Calculated properties

anatase titanium dioxide [I4_1/amd, No. 141], nitrogen at the oxygen position, M_tot = 1 μ_B at q = +2, M_tot = 0 μ_B at q = +1, metastable state at q = +2 by r2SCAN meta-GGA (remark: one charge is never the lowest (negative U); the host also self-traps holes; from an extrapolated curve; such barriers missed their lab check, and real ones can be far lower) -> classical barrier for hole capture at charge state +1 (configuration-coordinate diagram) 0.05 eV